As measured, AlPO4 (phase not stated) has a static permittivity of 3 (microwave dielectric ceramic).
Q: What does r2SCAN meta-GGA give for AlPO₄ (space group #5)?
A: The static dielectric constant is 3.5.

Q: What does HSE06 with spin–orbit coupling give for holes in V2O5 (space group C2/m)?
A: The Seebeck coefficient at 300 K (doping 1e+18 per cm³) is 745 μV/K, the Seebeck coefficient at 300 K (doping 1e+19 per cm³) is 547 μV/K, the Seebeck coefficient at 300 K (doping 1e+20 per cm³) is 351 μV/K and the Seebeck coefficient at 300 K (doping 1e+21 per cm³) is 166 μV/K.

Q: What does r2SCAN+rVV10 and r2SCAN give for BaSnS₂ (space group #6)?
A: The mean longitudinal polar phonon is 29 meV.

Q: What does r2SCAN meta-GGA give for CsSbClF3 (space group I-42m) (remark: signs depend on the cell's orientation)?
A: The piezoelectric stress coefficient (e14) is 0.42 C/m² and the piezoelectric stress coefficient (e36) is 0.01 C/m².